r2SCAN predicts that BiTlF6 in #148 has an effective mass of electrons of 0.70 m_0. r2SCAN predicts that Fr4NaAg3S4 in C2/m (at 1 GPa) has an effective mass of electrons of 0.62 m_0. r2SCAN predicts that M'-lutetium orthotantalate in #13 ((100) plane strained biaxially by +2%) has an effective mass of electrons of 2.07 m_0. SG4 gives LiCaLuF6 in P3 (+1.6% uniaxial strain along [1-100], other dimensions held) (remark: doubtful: the differences between the cells may be largely numerical noise or rounding) an effective mass of electrons of 0.55 m_0. rev-vdW-DF2 predicts that ordered Ba1.5Sr0.5GeO3 in #164 ((10-10) plane strained biaxially by +2%) (remark: doubtful) has an effective mass of electrons of 0.95 m_0. HSE06+D3(BJ) predicts that C17H10N5O8Se4 in #2 (remark: doubtful: the cell isn't fully relaxed) has an effective mass of electrons of 4.90 m_0. PBEsol predicts that LaAlTa2O8 in P2 (remark: doubtful) has an effective mass of electrons of 3.10 m_0. rVV10 gives GeCl2F3I in #64 (P = 0.5 GPa) an effective mass of electrons of 0.81 m_0. r2SCAN gives BeTl2TiTe4 in #42 (remark: doubtful) an effective mass of electrons of 0.71 m_0. r2SCAN+D3(BJ) predicts that potassium hexaiodotellurate(IV) in #148 has an effective mass of electrons of 0.53 m_0. PBEsol predicts that cadmium silicon diphosphide chalcopyrite (uniaxial strain ∥ [110]: -2.4%) has an effective mass of electrons of 0.33 m_0. r2SCAN predicts that Cd2La3YO8 in #38 has an effective mass of electrons of 0.65 m_0. LDA gives C5H3BrN2O2 in #1 (P = 4 GPa) an effective mass of electrons of 1.51 m_0. HLE16 gives monoclinic Ba2BiTaO6 ((010) plane strained biaxially by -3%) (remark: doubtful) an effective mass of electrons of 0.79 m_0. PBEsol gives BaLaS2F in #129 an effective mass of electrons of 0.42 m_0. PBEsol predicts that ordered AlTa0.5Nb0.5O4 in #3 has an effective mass of electrons of 1.60 m_0. PBEsol predicts that Mg3GeZn3O7 in #160 has an effective mass of electrons of 0.33 m_0. rev-vdW-DF2 predicts that elemental nitrogen in #194 (P = 1 GPa) has an effective mass of electrons of 1.52 m_0. LDA predicts that ordered Si0.5Ge0.5S2 in #82 ((100) plane strained biaxially by -2%) has an effective mass of electrons of 0.95 m_0. HSE06+D3(BJ) predicts that C18H10Cl2O2S2 in P-1 (-3.6% uniaxial strain along [100], other dimensions held) (remark: doubtful) has an effective mass of electrons of 5.86 m_0. GFN1-xTB (tight binding) gives karrooite (MgTi2O5) in Cmcm (+1.6% biaxial strain in the (010) plane, other dimensions held) (remark: doubtful) an effective mass of electrons of 2.38 m_0. r2SCAN+rVV10 gives Ba2SBr2 in R-3m an effective mass of electrons of 0.74 m_0. rVV10 predicts that C5H8Te3 in #15 (P = 2 GPa) has an effective mass of electrons of 0.55 m_0. r2SCAN+rVV10 gives Pb2H7NS in Cc an effective mass of electrons of 0.35 m_0.